Computed values

1. wurtzite aluminium nitride, H interstitial next to substitutional Zn on the Al site, charge 0, atom: N with 1 H at 1.02 Å and 3 Al at 1.89 Å, 1.0 Å from the defect: r2SCAN ΔSCF (remark: such values missed their lab check) core-level N 1s binding-energy shift (relative to the perfect crystal) 1.08 eV, initial-state part of the N 1s shift (relative to the perfect crystal) 0.82 eV, final-state (screening) part of the N 1s shift (relative to the perfect crystal) 0.26 eV
2. Ag at the Ru(0001)/β-Si3N4(0001) coincidence interface, Γ = 1/1.58 atoms/nm², 25:3 interface supercell, twisted by 30°, Si3N4 lattice strained 2.6% and 2.6%: RPBE (remark: the same calculation in r2SCAN missed its lab check; an idealized interface, with no sites tried inside the Si3N4; includes a transfer of charge that parted faces wouldn't have) Rice-Wang change in the work of separation per solute atom (negative if embrittling) (solute on the Si3N4 fracture surface) 0.24 eV
3. dissociation of adsorbed CHNH2 into adsorbed NH2 and CH on the Al-terminated RuAl(100) surface: harmonic transition-state theory on optB88-vdW//rev-vdW-DF2 (remark: the same calculation in rev-vdW-DF2 missed its lab check on barriers) log10 of the forward rate constant in s⁻¹ (200 °C) 8.0, log10 of the forward rate constant in s⁻¹ (300 °C) 9.0, log10 of the forward rate constant in s⁻¹ (400 °C) 9.7, log10 of the backward rate constant in s⁻¹ (300 °C, per site at unit coverages) 0.4
4. bimolecular gas-phase insertion step SiCl2 + MoOCl3 → MoO(SiCl3)Cl2: r2SCAN-D4//ωB97X-D3(BJ) (remark: the same calculation in ωB97M-V missed its lab check on activation energies) transition-state enthalpy at 298 K (relative to the separated reactants, doublet path, step 2 of 2) -135.7 kJ/mol
5. the gas-phase dissociative ionization e⁻ + HfCl4(NHMe2) → HfCl4⁺ + HNMe2 + 2 e⁻: r2SCAN-D4//ωB97X-D3(BJ) (remark: not checked against measurements) thermochemical threshold energy at 0 K 12.27 eV
6. gas-phase DEA channel RhCl(PF3) + e⁻ → RhCl⁻ + PF3: PBE0-D3(BJ)//ωB97X-D3(BJ) (remark: not checked against measurements; a ground state's spin is unsure) thermochemical threshold energy at 0 K 0.40 eV
7. reactant complex of the gas-phase reaction Hf(MeCp)2(CH3)2 + Si(O)(OSiH3)2 → Hf(OSi(CH3)(OSiH3)2)(MeCp)2(CH3), singlet; second reactant: a molecular model of a silanone, which is an Si=O; surface modeled: silica: ωB97X-D3(BJ) entropy at 298 K and 1 bar relative to the separated reactants -211.2 J/(mol K), total Hirshfeld charge on the first reactant's atoms 0.55 e
8. bare TiN(100), ordered monolayer of the thiol C4H10S (R-SH → RS* + ½ H2, R = butyl): BEEF-vdW on rev-vdW-DF2 geometries (remark: this kind of calculation missed its lab check) packing density with the lowest energy per molecule (out of 3.2, 3.74 and 4.48) 3.20 molecules/nm²